Computed values

formula; space group; theory; remark; result
I41/amd HfSiO4(100) on Pnma Ca3AsN(110); -; r2SCAN+rVV10; -; "work of separation 0.946 J/m²; shortest distance across 2.37 Å; interface dipole 0.931 eV"
CaLa5Te8; I-4; r2SCAN; the crystal is unstable; energy given off on taking up solid Mg 0.19 eV per Mg atom
film of P6₃/mmc AuSn(101̄0) on R3m InSe(0001); -; r2SCAN+rVV10; this method failed a lab check: work of separation; work of separation 0.304 J/m²
P42/mnm MoO2(100) on Fm-3m SrO(100); -; r2SCAN+rVV10; this method failed a lab check: work of separation; work of separation 0.537 J/m²
Fd-3m YIr2(110) on Pnma LaRhO3(100); -; r2SCAN+rVV10 with HSE06 band edges; this method failed a lab check: a barrier's change between two metals on one substrate; "electron barrier 0.897 eV; hole barrier 1.25 eV"
Fm-3m Ni(111) on P-3m1 La2O3(0001); -; r2SCAN+rVV10; this method failed a lab check: work of separation; work of separation 1.27 J/m²
P213 OsSi(100) on Fm-3m CaO(100); -; r2SCAN+rVV10 with HSE06 band edges; -; "valence offset (film less substrate) 3.62 eV; conduction offset (film less substrate) -0.901 eV"
1L WSSe (S side down)/NiAl(110); -; r2SCAN+rVV10 with HSE06 band edges; this method failed a lab check: a barrier's change between two contacts, against spectra; "electron barrier 0.562 eV; hole barrier 1.37 eV"
film of Im3̄m Nb(110) on R3c LiNbO₃(112̄0); -; r2SCAN+rVV10; -; "shortest distance across 2.07 Å; interface dipole 0.423 eV"
film of R32 Ni₃S₂(101̄1) on Fm3̄m Al(100); -; r2SCAN+rVV10; -; "work of separation 2.13 J/m²; shortest distance across 2.42 Å; contact potential 0.436 eV"
film of P4/mmm Ba₂Nb₅O₉(001) on Fm3̄m Cu(100); -; r2SCAN+rVV10; -; "work of separation 1.44 J/m²; shortest distance across 3.08 Å; contact potential -2.20 eV"
film of Im3̄m Li(110) on I4/mcm Mo₅Si₃(101), coincidence cell 3; -; r2SCAN+rVV10; -; "work of separation 2.19 J/m²; shortest distance across 2.45 Å; contact potential -1.30 eV"